Computed values

| Crystal | Symmetry | Theory | Harmonic mean of the directional hole effective masses [m₀] |
|---|---|---|---|
| MgGeSe₂ | P3̄m1 | r²SCAN | 0.757 |